Simulation summary

Formula	Space group	Functional	Total magnetic moment per atom [μB/atom]
Bi2VO5	Cmc21	DFT (LDA)	0.05